Calculated properties

Within r2SCAN+rVV10, a (10-10)-oriented surface of Ni-Al compound Ni₅Al (P-62m) (11.2 Å film) is found to have a net magnetization of 0.43 Bohr magnetons per atom.
Within r2SCAN+rVV10, a Co dopant on a Cu site (Co(Cu)) in W-Pt-Cu compound WPt₉Cu₂ (P4/mmm) (1 in 8) (remark: doubtful) is found to have a total spin magnetic moment of the cell of 3.564 Bohr magnetons.
the (11-20) V₄N₂PAs surface (P-6m2) (4.5 Å film) was studied in PBEsol+DMFT, where its largest long-lived d-shell local moment in the paramagnetic state equals 0.509 Bohr magnetons, its largest unscreened (instantaneous) d-shell local moment equals 1.860 Bohr magnetons and its quasiparticle mass renormalization equals 1.395.
A neutral Si-site vacancy (V(Si)) in GdAl₂Si₂ (gadolinium aluminum silicide) (P-3m1) (30-atom cell, from the pure elements) was studied in DFT (PBEsol), where its E_form equals 1.89 eV.
the Ti-Ta-Ru-Al compound TiTa₂Ru₄Al (P4/mmm) was studied in DFT (r2SCAN), where its mean atomic volume equals 14.8 A^3/atom.
A Ta dopant on a Sn site (Ta(Sn)) in Ruddlesden–Popper Ba₃Sn₂O₇ (1 in 4) was studied in r2SCAN+rVV10 (remark: doubtful: it includes the strain energy of another functional's geometry), where its ΔE_sub equals -2.98 eV.
A (110)-oriented surface of Y-Sc-Ag compound Y₃ScAg₂ (P4/mmm) (10.0 Å film) was studied in HSE03, where its work function Φ equals 3.09 eV.
In₄As₃PS₈Se₈ (C2) was studied in PET-OMat-S+D3(BJ) (machine-learned potential), where its bulk modulus B equals 21 GPa.
A (100)-oriented surface of Mg₂IrSi₂ (magnesium iridium silicide) (P4/mbm) (15.5 Å film) was studied in r2SCAN+SOC, where its density of electronic states g(E) within roughly 0.2 eV on either side of the Fermi level equals 0.359 states/eV per atom.
the (110) MnP-type PdSi surface (Pnma) (4.4 Å film) was studied in PET-OMat-S (machine-learned potential), where its surface energy equals 1.23 J m-2.
Within DFT (PBEsol), the Ti-Pd-Al compound TiPd₄Al₃ (R-3m) is found to have a density of electronic states g(E) within roughly 0.4 eV on either side of the Fermi level of 0.548 states/eV per atom.
A neutral Ni-site vacancy (V(Ni)) in Ti-Nb-Ni compound TiNbNi (Ima2) (24-atom cell, from the pure elements) was studied in DFT (r2SCAN), where its E_form equals 2.26 eV.
Within hybrid DFT (HSE06), Au3Cu (R-3m) is found to have a density of electronic states g(E) within roughly 0.2 eV on either side of the Fermi level of 0.234 states/eV per atom and an average band velocity magnitude at EF of 14.54 10⁵ m/s.
Within hybrid DFT (HSE06), a (111)-oriented surface of Zr₆In₂N (zirconium indium nitride) (Fm-3m) (10.3 Å film) is found to have a work function Φ of 4.10 eV.
Within hybrid DFT (HSE06), a neutral Se vacancy (site 1 of 4) in NbWMo2Se8 (Imm2) (24-atom cell) (remark: doubtful: the average over energy may be far from the value at the Fermi level itself, and can even change the other way) is found to have a density of electronic states g(E) within roughly 0.4 eV on either side of the Fermi level of 0.076 states/eV per atom.
A neutral Au-site vacancy (V(Au)) (next to 3 As) in Ba₂Au₂SnAs (barium gold tin arsenide) (P-6m2) (24-atom cell, from the pure elements) was studied in hybrid DFT (HSE06) (remark: doubtful: it includes the strain energy of another functional's geometry), where its E_form equals 1.03 eV.
Within DFT (PBEsol), RbKGe2H6 (Pm) is found to have an electron effective mass of 0.78 m0.
Within DFT (r2SCAN), a P dopant on a Bi site (P(Bi)) in Y₄GeBiSe₂ (P2/m) (1 in 4) is found to have a density of electronic states g(E) within roughly 0.4 eV on either side of the Fermi level of 0.256 states/eV per atom.
Within DFT (r2SCAN), the Sc-Zr compound ScZr₇ (Immm) is found to have an E_f of -0.01 eV/atom.
the W-Fe-Pt compound WFePt₂ (P4/mmm) was studied in MACE-MPA-0 (machine-learned potential), where its Hill shear modulus equals 127.3 GPa, its polycrystalline Young's modulus (Hill) equals 328.8 GPa, its single-crystal elastic constant C11 equals 460.8 GPa, its single-crystal elastic constant C12 equals 154.3 GPa, its single-crystal elastic constant C13 equals 176.4 GPa and its single-crystal elastic constant C33 equals 427.1 GPa.
A Mn dopant on a Si site (Mn(Si)) in ZnSiO₃ (Ibam) (1 in 8) was studied in AM05, where its calculated E_gap (HOMO-LUMO) equals 0.667 eV.
A (010)-oriented surface of RbKPt₂O₄ (rubidium potassium platinum oxide) (Amm2) (11.8 Å film) was studied in MACE-MPA-0 (machine-learned potential), where its surface energy equals 0.19 J m-2.
A Sb dopant on a S site (Sb(S)) (site 3 of 3) in CsAgTeS₃ (P2₁/c) (1 in 12) was studied in TASK, where its total spin magnetic moment of the cell equals 0.997 Bohr magnetons and its largest atomic spin magnetic moment equals 0.286 Bohr magnetons.
Within DFT (r2SCAN), the (100) surface of CuAsSe2 (Pna21) (3.8 Å film) is found to have a CBM depth below vacuum of 4.49 eV.
Within DFT (r2SCAN), Zr3TiC2Sn2 (P3m1) is found to have a cell length a of 3.326 Å and a c of 14.44 Å.
Within SG4, a two-dimensional structure of InSnTe (indium tin telluride) is found to have a CBM depth below vacuum of 4.24 eV.
Within LAK, the Zr-Nb-Mn compound ZrNbMn₄ (P-3m1) is found to have a net magnetization of 1.65 Bohr magnetons per atom.
Within BEEF-vdW, a (11-20)-oriented surface of Rb₂YScS₄ (rubidium yttrium scandium sulfide) (P-3m1) (3.9 Å film) (remark: doubtful: it includes the strain energy of another functional's geometry) is found to have a surface energy of 0.38 J m-2.
Within DFT (PBEsol), a (11-20)-oriented surface of Pd-Ni compound PdNi₆ (R-3m) (3.8 Å film) is found to have a surface energy of 2.42 J m-2.
A F dopant on a S site (F(S)) (site 2 of 3) in Hf₃Ta₂S₃Se₇ (P3m1) (1 in 9) was studied in r2SCAN+D3(BJ), where its cell length a equals 3.595 Å, its c equals 30.60 Å, its ⟨dNN⟩ (dopant site, 3-fold coordination) equals 2.317 Å and its relative change in mean atomic volume equals -0.821 %.
the (001) SrH₄N₂ surface (I4₁/amd) (13.6 Å film) was studied in SCAN, where its ionization potential equals 4.11 eV.
Within DFT (r2SCAN), the (110) surface of Mn2TiS4 (C2/m) (9.4 Å film) (remark: doubtful: it includes the strain energy of another functional's geometry) is found to have a surface energy of 0.42 J m-2.